DFT results

At the PBEsol ΔSCF on r2SCAN+rVV10 geometries level, a Br atom (bonded to Si) of intact adsorbed SiBr4 on p(2×2)-O/Ir(111) (0.25 ML, fcc hollow) (surface coverage 0.98 nm⁻²) (remark: its lab check passed, but had no case like this; at best metastable, as a reacted form is lower) shows a Br 3d5/2 binding energy (referenced to the Fermi level, calibrated to one measured line) of 68.97 eV.